Computed values

The indium-indium pair (In_Sn–In_Sn) in rutile tin dioxide (P42/mnm) (charge -1, spin 1/2, about Cs symmetry, nucleus: Sn with 6 O at 2.03 to 2.07 Å, 4.68 Å from the atom with the most spin) was studied in r2SCAN on HSE06 geometries (remark: the isotropic part lacks core polarization), where its isotropic ¹¹⁹Sn hyperfine coupling a equals 27.4 MHz and its axial ¹¹⁹Sn hyperfine coupling b (A∥ = a + 2b) equals 0.50 MHz.

Within r2SCAN on HSE06 geometries, the lithium-hydrogen pair (Li_Ga–H_i) in gallium nitride (charge +1, spin 1, about Cs symmetry, nucleus: Ga with 4 N at 1.91 to 1.96 Å, 3.84 Å from the atom with the most spin, mean of 2 alike) (remark: the isotropic part lacks core polarization; in a test radical the isotropic part was over 25% off the all-electron value) is found to have an isotropic ⁶⁹Ga hyperfine coupling a of -16.1 MHz and an axial ⁶⁹Ga hyperfine coupling b (A∥ = a + 2b) of 0.87 MHz.

Within optB88-vdW//rev-vdW-DF2, the reaction Ti(CH2)(CH3)Cp2* → Ti(CH3)Cp2* + CH2* on N/Ti-terminated TiN(100) (remark: this method puts whole depositions too far uphill) is found to have a reaction energy (each species adsorbed separately) of 0.23 eV.

Within r2SCAN on HSE06 geometries, the strontium-vacancy pair (Sr_Hf–Vac_O) in ferroelectric orthorhombic hafnium oxide (charge +1, spin 1/2, on the O site with 3 Hf at a mean 2.10 Å, about C1 symmetry, nucleus: O with 3 Hf at 2.12 to 2.16 Å and 1 Sr at 2.72 Å, 2.66 Å from the atom with the most spin) (remark: this charge is never the stable one; the electron may be partly the host's own; the sign means little, as η is near 1) is found to have a quadrupole coupling eQVzz/h of ¹⁷O of 1.67 MHz.

Within r²SCAN, the 12 O atoms (those within 4 Å of the defect) at an O vacancy (charge +2; the missing O was bonded to 2 In and 1 Ga; nearest metals Ga at 2.0 Å, In at 2.2 Å, In at 2.6 Å, In at 3.0 Å and Ga at 3.4 Å) in a-In-Ga-O (cation ratio In:Ga = 2:1) (remark: not checked against measurements; a learned potential made the glass; without the cell's charged background, about 0.2 eV higher per unit of positive charge) is found to have a mean initial-state O 1s binding-energy shift (relative to the same atoms without the defect) of 0.07 eV.

Within rev-vdW-DF2, the band of the torsion of OH bonded to Si (mixed with the bend of OH bonded to Hf; the lower in wavenumber of 2 such; one mode per cell) at the reacting site before the step O-Hf(C5H5)(OH)2* + H2O → O-Hf(OH)3* + CpH (earlier: HfCp(NMe2)3 binds at O-H and loses NMe2 as HNMe2, then H2O replaces the grafted group's NMe2 with OH, releasing HNMe2 (twice)) on α-cristobalite SiO2(101) with 4.9 single silanols per nm² (1.6 nm² cell) (remark: not checked against measurements; less sure, as it couples to atoms that were held) is found to have an infrared intensity (per cell, field normal to the surface) of 15 km/mol.

Within HSE, the silver-fluorine pair (Ag_Zn–F_O) in zinc oxide (in its lowest form at each charge) (remark: not checked against measurements) is found to have a change in formation energy at a hydrostatic volume change of -1.5% (charge 0) of 152 meV, a change in formation energy at a hydrostatic volume change of +1.5% (charge 0) of -150 meV, a change in formation energy at -2% biaxial strain in the (001) plane (charge 0) of 178 meV, a change in formation energy at +2% biaxial strain in the (001) plane (charge 0) of -236 meV, a change in formation energy at -1% strain under uniaxial stress along [100] in the most favourable orientation (charge 0) of 26 meV and a change in formation energy at +1% strain under uniaxial stress along [100] in the most favourable orientation (charge 0) of -35 meV.

Within r²SCAN, a Ga atom (bonded to 4 O; 2.40 Å from the defect) at interstitial H (charge -1; as a hydroxyl; nearest metals Ga at 2.4 Å, Ga at 2.4 Å, Ga at 2.9 Å, Ga at 3.3 Å and Ga at 3.4 Å) in amorphous Ga2O3 (remark: not checked against measurements; a learned potential made the glass; metals trap two of the electrons; includes a lasting rearrangement of the glass; without the cell's charged background, about 0.2 eV higher per unit of positive charge; with the core hole its sign may differ) is found to have an initial-state Ga 1s binding-energy shift (relative to its element's mean in the defect-free film) of 0.34 eV and an initial-state Ga 1s binding-energy shift (relative to the same atom without the defect) of 0.47 eV.

Within RPBE on r2SCAN+rVV10 geometries, an MFM capacitor at V = 0 (film: Pca21 HfO2 (111), both electrodes: Ru (0001)) (6 cation planes thick, hcp Ru strained to fit the film, abrupt single-domain model, polarization counted from cubic fluorite, with 1/2 O removed for each outermost cation at its top interface, polarized away from the top interface) (remark: not checked against measurements; includes any change in the interface's reconstruction) is found to have an energy change from the stoichiometric interface (relative to O2 at 0 K, uncorrected) of 3.33 eV per O removed.

An O atom (bonded to 1 In and 3 Zn; to 1 In and 4 Zn without the defect; 3.05 Å from the defect) at interstitial H (charge -1; as H on metal; nearest metals Zn at 1.6 Å, Zn at 1.8 Å, Zn at 2.2 Å, Zn at 3.3 Å and Zn at 3.3 Å) in a-In-Zn-O (cation ratio In:Zn = 1:5) was studied in r²SCAN (remark: such values missed their lab check; a learned potential made the glass; usually not the lowest form at this charge; includes a lasting rearrangement of the glass; the sign means little, as η is near 1), where its quadrupole coupling C_Q of ¹⁷O equals 1.65 MHz and its field-gradient asymmetry η equals 0.95.

A surface O atom (bonded to Ta; accepting an H bond from N; 0.4 Å below the adsorbate-free surface's top heavy atom) beside the adsorbed product of the step O-Zr(NMe2)3* + H2O → O-Zr(NMe2)2(OH)* + HNMe2 (earlier: Zr(NMe2)4 binds at O-H and loses NMe2 as HNMe2) on amorphous Ta2O5 surface at a coverage of 4.7 OH per nm² (coverage 0.79 per nm²) was studied in r2SCAN on r2SCAN+rVV10 geometries (remark: one small patch, and a learned potential made the glass; the surface is metastable, as it has a lower form; one NMe2 had taken a further hydrogen beforehand, which the equation doesn't show; the product may have lower forms), where its Bader charge of O (ground state) equals -1.02 e and its Bader charge of O (with the core hole, counting its charge) equals -0.61 e.

Within rev-vdW-DF2 on r2SCAN+rVV10 geometries, one N atom on suspended graphene with a hexagonal hexavacancy whose 6 edge carbons are substituted with O (where it lands) (remark: bonds of the sheet break open) is found to have a net spin moment of 0.00 μB.

the third transition state (TS3) in the mechanism by which H3PO4 breaks the Si–O bond of Si(OSiH3)F2-OSiH3 (a cluster representing SiO2) in water (2 further explicit waters, etchant at 1 mol/L, associative path; at this point: Si-O breaks) was studied in B3LYP-D4/C-PCM, where its Si-O distance (bond to the leaving group) equals 2.338 Å and its magnitude of the imaginary frequency equals 147 cm-1.

the gas-phase abstraction step [Ir(EtCp)(CO)2] + OH → [Ir(cyclo[C(CHCH3)CHCHCHCH])(CO)2] + H2O was studied in PBE0-D3(BJ)//ωB97X-D3(BJ) (remark: the same calculation in ωB97M-V missed its lab check on transition metals' reaction enthalpies), where its reaction enthalpy at 298 K equals -124.7 kJ/mol.

a tetragonal PbTiO3(001) thin film (space group P4mm) with aluminum (001) top and bottom electrodes shorted together (16 cation planes thick, ending in TiO2 below and PbO above, fcc Al strained to fit the film, abrupt single-domain model, polarized away from the top interface) was studied in RPBE on r2SCAN+rVV10 geometries (remark: not checked against measurements; an electrode reconstructed; sensitive to the k-mesh; carriers spilled into the film in r2SCAN+rVV10, so barriers and fields reflect a pinned band edge, not the interface), where its out-of-plane electric field in the film (negative if it opposes the polarization) equals -2.5 MV/cm.

gaseous GaMe3(AsH3) (name: (arsine)trimethylgallium) was studied in binary-encounter-Bethe (BEB) theory on Hartree-Fock orbitals with an ωB97M-V threshold (remark: this method missed its lab check), where its peak total electron-impact ionization cross section equals 17.6 Å².